Within r²SCAN with HSE06 band edges, a Ru dopant on an In site in monoclinic InAl<sub>7</sub>N<sub>8</sub> (indium aluminum nitride) [Cm] (ordered alloy) (remark: less sure for a partly filled d or f shell; an unsure finite-size correction; the host's gap may be too narrow) is found to have a transition level above valence band (+3/+2) of 0.32 eV and a transition level below conduction band (+3/+2) of 4.21 eV.